Formula  Space group  Case  Method  Remark  Result
Ag₂Au₂Mg₂ScZr  #115  -  DFT-PBEsol  -  cell volume per atom 18.3 Å3/atom
HfS₅SeZr₂  #156  -  r²SCAN+D3(BJ)  -  calculated E_gap 0.81 eV
ordered Mg₀.₅Hg₀.₅Se  #8  -  DFT-PBEsol  -  cell volume per atom 27.4 Å3/atom
In3AlP3As  Amm2  -1.2% biaxial strain in the (010) plane  r²SCAN+D3(BJ)-ATM  without LO-TO splitting  highest-frequency Γ mode without LO–TO splitting 410 cm-1
AgF₃K₂  #71  -  DFT-HSE06  -  calculated E_gap 4.12 eV
TiNbCu4Al2  Pmm2  -  DFT (LDA)  -  DOS near E_F (about ±0.2 eV) 0.764 states/eV per atom
HfPdAl2  P4/mmm  -  N12  -  cell volume per atom 16.2 Å3/atom
CsCl-type ruthenium aluminide  -  -  AM05  without LO-TO splitting  highest-frequency Γ mode without LO–TO splitting 329 cm-1